According to hybrid DFT (HSE06), intermetallic Ba2AuCu (space group #38) has an average DOS within approximately ±0.2 eV of the Fermi level of 0.620 states/eV per atom and an average band velocity magnitude at EF of 4.866 10⁵ m/s.

According to MS0, a neutral vacant boron site (VB) (site 3 of 3) in CrB2 (chromium diboride) (space group #194) (48-site supercell, μ_B at the B-rich limit) (remark: doubtful: it includes the strain energy of another functional's geometry) has a formation energy of 2.09 eV.

According to MACE-MPA-0 (machine-learned potential), a neutral vacant bromine site (VBr) (site 1 of 3) in MoBr4 (molybdenum tetrabromide) (space group #12) (30-site supercell, μ_Mo at the Mo-rich limit) (remark: doubtful: it includes the strain energy of another functional's geometry) has a formation energy of 1.54 eV.

At the HSE12s level, a neutral vacant oxygen site (VO) in Pu2O2S (plutonium(III) oxysulfide) (space group #164) (periodic cell with 30 atoms) shows a computed largest Eg near the Fermi energy of 0.700 eV, a computed HOMO-LUMO gap of 0.000 eV, a net spin magnetization integrated over the cell of 62 Bohr magnetons and a largest on-site spin moment of 4.412 Bohr magnetons.

According to r2SCAN+rVV10, the (101) facet of intermetallic Ti2RuNi2Al5 (space group #123) (11.4 Å thick film) has a work function Φ of 3.98 eV.

According to SCAN+rVV10, the (100) facet of Ti6CN3 (space group #11) (8.0 Å thick film) (remark: doubtful: it includes the strain energy of another functional's geometry) has a surface formation energy of 2.83 J/m^2.

At the DFT (r2SCAN) level, gallium incorporated on the aluminum sublattice (Ga_Al) in intermetallic V6MoAl (space group #38) (on 1 of 4 sublattice sites) shows an average DOS within approximately ±0.4 eV of the Fermi level of 1.061 states/eV per atom.

At the PBEsol+DMFT level, Zr substituting for Ca in scheelite-type CaMoO4 (space group I41/a) (1 in 4) shows a largest long-lived d-shell local moment in the paramagnetic state of 0.802 Bohr magnetons and a largest instantaneous d-electron local moment of 1.640 Bohr magnetons.

According to DFT (PBEsol), the (001) facet of YSeO3F (space group #14) (3.5 Å thick film) has a computed Eg of 4.60 eV.

At the HSE03 level, the lanthanum iron carbide La3FeC3 (space group #63) shows a computed Eg of 0.00 eV.

According to PET-MAD-S 1.6 (machine-learned potential), intermetallic TaPd2 (space group #139) has a second-order elastic constant C11 of 215.2 GPa, a second-order elastic constant C12 of 225.4 GPa, a second-order elastic constant C13 of 133.9 GPa, a second-order elastic constant C33 of 360.1 GPa and a second-order elastic constant C44 of 73.32 GPa.

According to DFT-LDA, the (010) facet of intermetallic TiTaW2 (space group #44) (6.8 Å thick film) has an average DOS within approximately ±0.2 eV of the Fermi level of 1.180 states/eV per atom.

According to DFT (r2SCAN), a neutral vacant aluminum site (VAl) in intermetallic ScCu9Al2 (space group #12) (periodic cell with 36 atoms) has a mean outward displacement of first-shell atoms from the defect site of 0.004 angstrom and a maximum displacement of a host atom from its unrelaxed position of 0.178 angstrom.

At the DFT (r2SCAN) level, the (100) facet of zirconium tantalum tungsten carbide Zr2Ta2WC5 (space group #12) (13.8 Å thick film) shows an average DOS within approximately ±0.2 eV of the Fermi level of 0.276 states/eV per atom.

According to DFT (r2SCAN), Pt3BSi8P6 (space group #1) (distant dopant pair) has a pair interaction energy E_int (negative values indicate attraction) of 0.689 eV.

At the DFT-LDA level, titanium incorporated on the scandium sublattice (TiSc) (site 1 of 3) in Sc2S3 (scandium sesquisulfide) (space group #148) (on 1 of 12 sublattice sites) shows a net spin magnetization integrated over the cell of 1.001 Bohr magnetons and a largest on-site spin moment of 0.488 Bohr magnetons.